Calculated properties

Pt3LiPd in P2/m
functional: DFT-PBEsol
density of states within about 0.4 eV of the Fermi energy: 0.825 states/eV per atom

ordered Ga₀.₅Al₂.₅N₂As in P3m1, No. 156, (0001) in-plane biaxial strain of +1.5%
functional: DFT-PBE
density of states within about 0.4 eV of the Fermi energy: 0.101 states/eV per atom
E_strain: 4.267 meV per atom
mean biaxial stress (tension positive): 3.051 GPa

Al6N5P in P3m1, on the lattice of Ga6N5P
functional: AM05
density of states within about 0.4 eV of the Fermi energy: 0.067 states/eV per atom

ordered Ta₀.₂₅Nb₀.₇₅S₂ in P2/m, No. 10, (001) in-plane biaxial strain of +1.5%
functional: DFT-PBE
density of states within about 0.4 eV of the Fermi energy: 0.571 states/eV per atom
E_strain: 4.574 meV per atom
mean biaxial stress (tension positive): 2.439 GPa

Ta2NbV3N6 in P-6
functional: DFT-PBEsol
remark: doubtful: the average over energy may be far from the value at the Fermi level itself, and can even change the other way
density of states within about 0.4 eV of the Fermi energy: 0.237 states/eV per atom

Al3 C1 Ni9 in P4/mmm, No. 123, at 9 gigapascals
functional: AM05
density of states within about 0.4 eV of the Fermi energy: 0.614 states/eV per atom

Hf2 O8 Si1 W1 in Pm, No. 6
functional: vdW-DF-C09
density of states within about 0.4 eV of the Fermi energy: 0.239 states/eV per atom

Cs1 O6 Se1 Te1 in Imma, No. 74
functional: DFT-PBE
density of states within about 0.4 eV of the Fermi energy: 0.091 states/eV per atom

MoCu5 in P6322
functional: DFT-PBEsol
remark: doubtful: the average over energy may be far from the value at the Fermi level itself, and can even change the other way
density of states within about 0.4 eV of the Fermi energy: 0.766 states/eV per atom

N6 Nb5 Zr1 in Cmmm, No. 65
functional: DFT-r2SCAN
density of states within about 0.4 eV of the Fermi energy: 0.431 states/eV per atom

TaSiC2 in P3m1, P3m1 order with 12% unlike pairs
functional: TPSS
density of states within about 0.4 eV of the Fermi energy: 0.214 states/eV per atom

Hf3 Si8 Ta1 in C222, No. 21, with the lattice vectors of Ti₃TaSi₈
functional: MS2
density of states within about 0.4 eV of the Fermi energy: 0.201 states/eV per atom